Calculated properties

DFT-r2SCAN gives a Zn atom (bonded to 4 O; 2.38 Å from the defect) at an O vacancy (charge +2; the missing O was bonded to 2 Ga and 2 Zn; nearest metals Ga at 2.2 Å, Zn at 2.4 Å, Zn at 2.5 Å, Ga at 2.6 Å and Ga at 3.2 Å) in amorphous gallium-zinc oxide (1:1 Ga:Zn) (remark: such values missed their lab check; a learned potential made the glass) an electric quadrupole interaction constant C_Q(⁶⁷Zn) of -32.2 MHz and an electric field gradient asymmetry parameter of 0.83.

DFT-r2SCAN predicts that a Zn atom (bonded to 4 O; 3.24 Å from the defect) at interstitial H (charge -1; as H on metal; nearest metals Zn at 1.6 Å, Zn at 1.7 Å, Zn at 3.2 Å, Zn at 3.2 Å and Zn at 3.2 Å) in amorphous In-Zn oxide (In:Zn = 1:2) (remark: such values missed their lab check; a learned potential made the glass; usually not the lowest form at this charge) has an electric quadrupole interaction constant C_Q(⁶⁷Zn) of 29.5 MHz and an electric field gradient asymmetry parameter of 0.23.

HSE06 on r2SCAN geometries gives a Zn atom (bonded to 4 O; 3.38 Å from the defect) at an O vacancy holding two H (charge +2; as one H on metal and a hydroxyl; the missing O was bonded to 1 Ga and 3 Zn; nearest metals Ga at 1.7 Å, Zn at 2.3 Å, Zn at 2.8 Å, Zn at 3.0 Å and Zn at 3.4 Å) in amorphous gallium-zinc oxide (1:2 Ga:Zn) (remark: such values missed their lab check; a learned potential made the glass) an electric quadrupole interaction constant C_Q(⁶⁷Zn) of -14.7 MHz.

DFT-r2SCAN gives a Zn atom (bonded to 3 O and 1 H; to 4 O without the defect; 1.68 Å from the defect) at an O vacancy holding two H (charge +2; as one H on metal and a hydroxyl; the missing O was bonded to 4 Zn; nearest metals Zn at 1.8 Å, Zn at 2.1 Å, Zn at 2.7 Å, Zn at 2.9 Å and Ga at 3.5 Å) in a-InGaZnO (In:Ga:Zn = 1:3:6) (remark: such values missed their lab check; a learned potential made the glass) an electric quadrupole interaction constant C_Q(⁶⁷Zn) of -10.8 MHz and an electric field gradient asymmetry parameter of 0.59.

DFT-r2SCAN predicts that a Zn atom (bonded to 3 O; to 4 O without the defect; 1.54 Å from the defect) at an O vacancy with one H 2.2 Å away (charge -1; as H on metal; the missing O was bonded to 1 In and 3 Zn; the metals nearest to the vacant site are Zn at 1.5 Å, In at 1.9 Å, Zn at 2.4 Å, Zn at 2.5 Å and Zn at 3.7 Å) in amorphous In-Ga-Zn oxide (In:Ga:Zn = 2:1:2) (remark: such values missed their lab check; a learned potential made the glass; metals trap two of the electrons, and in HSE06 such forms are almost never as stable as charge +1) has an electric quadrupole interaction constant C_Q(⁶⁷Zn) of 12.2 MHz and an electric field gradient asymmetry parameter of 0.57.

LAK on r2SCAN geometries predicts that a Zn atom (with a share of the trapped electrons; neighbours O at 2.06 and 2.08 Å; nearest metal Zn at 2.53 Å; 1.34 Å from the defect) at an O vacancy with one H 3.4 Å away (charge -1; as H on metal; the missing O was bonded to 2 Ga and 2 Zn; the metals nearest to the vacant site are Zn at 1.3 Å, Zn at 1.6 Å, Ga at 2.3 Å, In at 2.8 Å and Ga at 3.2 Å) in non-crystalline InGaZnO$_{4}$ formed by cooling at 3 kelvin per picosecond (remark: such values missed their lab check; a learned potential made the glass; it may ionize in a larger cell; metals trap two of the electrons, and in HSE06 such forms are almost never as stable as charge +1; the sign means little, as η is near 1) has an electric quadrupole interaction constant C_Q(⁶⁷Zn) of 23.5 MHz and an electric field gradient asymmetry parameter of 0.96.

DFT-r2SCAN predicts that a Zn atom (bonded to 4 O; 3.12 Å from the defect) at an O vacancy holding two H (charge 0; as two H on metals; the missing O was bonded to 1 In and 2 Ga; nearest metals Ga at 2.1 Å, In at 2.1 Å, Ga at 2.4 Å, Ga at 3.2 Å and In at 3.7 Å) in a-InGaZnO (In:Ga:Zn = 3:2:1) (remark: such values missed their lab check; a learned potential made the glass) has an electric quadrupole interaction constant C_Q(⁶⁷Zn) of 17.0 MHz and an electric field gradient asymmetry parameter of 0.80.

DFT-r2SCAN gives a Zn atom (bonded to 4 O; 2.86 Å from the defect) at interstitial H (charge -1; as H on metal; nearest metals Zn at 1.7 Å, Zn at 2.0 Å, Zn at 2.4 Å, Zn at 2.5 Å and Zn at 2.9 Å) in amorphous gallium-zinc oxide (1:5 Ga:Zn) (remark: such values missed their lab check; a learned potential made the glass; usually not the lowest form at this charge) an electric quadrupole interaction constant C_Q(⁶⁷Zn) of -23.6 MHz and an electric field gradient asymmetry parameter of 0.41.

LAK on r2SCAN geometries gives a Zn atom (bonded to 4 O at 1.92 to 2.01 Å) in a-InGaZnO (In:Ga:Zn = 5:1:6) (quenched structure 6, no defects) (remark: such values missed their lab check; a learned potential made the glass) an electric quadrupole interaction constant C_Q(⁶⁷Zn) of 30.0 MHz.

LAK on r2SCAN geometries predicts that a Zn atom (bonded to 4 O at 1.90 to 2.06 Å) (the higher in coupling of 2 such) in a-InGaZnO (In:Ga:Zn = 2:1:3) (quenched structure 5, no defects) (remark: such values missed their lab check; a learned potential made the glass) has an electric quadrupole interaction constant C_Q(⁶⁷Zn) of 31.1 MHz.

LAK on r2SCAN geometries gives a Zn atom (bonded to 4 O at 1.93 to 1.99 Å) in amorphous indium-zinc oxide (2:1 In:Zn) (quenched structure 8, no defects) (remark: such values missed their lab check; a learned potential made the glass) an electric quadrupole interaction constant C_Q(⁶⁷Zn) of -15.3 MHz.

DFT-r2SCAN predicts that a Zn atom (bonded to 4 O; 3.43 Å from the defect) at an O vacancy holding one H (charge +1; as H on metal; the missing O was bonded to 1 In and 3 Zn; nearest metals Zn at 2.0 Å, Zn at 2.2 Å, In at 2.6 Å, Zn at 2.7 Å and Zn at 3.2 Å) in amorphous In-Zn oxide (In:Zn = 1:5) (remark: such values missed their lab check; a learned potential made the glass) has an electric quadrupole interaction constant C_Q(⁶⁷Zn) of -10.6 MHz and an electric field gradient asymmetry parameter of 0.35.

LAK on r2SCAN geometries gives a Zn atom (bonded to 5 O; 3.77 Å from the defect) at interstitial H (charge -1; as H on metal; nearest metals Zn at 1.6 Å, Zn at 1.9 Å, Ga at 2.5 Å, Zn at 2.6 Å and Ga at 3.0 Å) in a-InGaZnO (In:Ga:Zn = 1:1:2) (remark: such values missed their lab check; a learned potential made the glass; usually not the lowest form at this charge; the sign means little, as η is near 1) an electric quadrupole interaction constant C_Q(⁶⁷Zn) of -12.3 MHz.

LAK on r2SCAN geometries predicts that a Zn atom (bonded to 4 O; 3.76 Å from the defect) at an O vacancy (charge 0; the missing O was bonded to 4 Zn; nearest metals Zn at 1.6 Å, Zn at 1.9 Å, Zn at 1.9 Å, Zn at 3.0 Å and In at 3.6 Å) in a-InGaZnO (In:Ga:Zn = 1:1:4) (remark: such values missed their lab check; a learned potential made the glass) has an electric quadrupole interaction constant C_Q(⁶⁷Zn) of 38.5 MHz.

HSE06 on r2SCAN geometries predicts that a Zn atom (bonded to 4 O; 3.31 Å from the defect) at an O vacancy (charge +2; the missing O was bonded to 1 In and 4 Zn; nearest metals Zn at 2.0 Å, Zn at 2.1 Å, Zn at 2.3 Å, In at 2.4 Å and Zn at 3.0 Å) in amorphous indium-zinc oxide (1:3 In:Zn) (remark: such values missed their lab check; a learned potential made the glass; includes a lasting rearrangement of the glass) has an electric quadrupole interaction constant C_Q(⁶⁷Zn) of 14.1 MHz.

DFT-r2SCAN gives a Zn atom (with a share of the trapped electrons; neighbours O at 1.96 and 2.06 Å; nearest metal Zn at 2.51 Å; 1.87 Å from the defect) at an O vacancy with one H 2.1 Å away (charge -1; as H on metal; the missing O was bonded to 1 In and 3 Zn; the metals nearest to the vacant site are Zn at 1.6 Å, Zn at 1.9 Å, In at 2.0 Å, Zn at 2.7 Å and Zn at 3.3 Å) in a-InGaZnO (In:Ga:Zn = 3:1:1) (remark: such values missed their lab check; a learned potential made the glass; it may ionize in a larger cell; metals trap two of the electrons, and in HSE06 such forms are almost never as stable as charge +1) an electric quadrupole interaction constant C_Q(⁶⁷Zn) of 37.0 MHz and an electric field gradient asymmetry parameter of 0.57.